Calculated properties

GaAl2P2Sb (space group Imm2)
functional: r²SCAN
hole eff. mass (directional harmonic avg.): 0.260 m_0

Cl6Cu2NaSc (space group R-3)
functional: DFT-LDA
remark: doubtful
hole eff. mass (directional harmonic avg.): 2.964 m_0